Compound & Theory & Remark & Shortest distance to an Cr atom at the most stable adsorption site [Å] & Adsorption height at the most stable site, measured from the clean surface's topmost atom [Å] & net Bader charge at the lowest-energy adsorption site [e] & Size of the adatom's Hirshfeld spin moment at its lowest-energy binding site [μ_B] \\
\hline
single Mo adatom on the W(110) surface whose outermost layer is one-quarter Cr & PBEsol & the added element's arrangement is assumed & 2.21 & 1.67 & -0.12 & 0.00 \\